Calculated properties

compound	functional	remark	energy relative to the R-3m structure [meV/atom]
bcc antimony	rev-vdW-DF2	doubtful: it includes the strain energy of another functional's geometry	238.1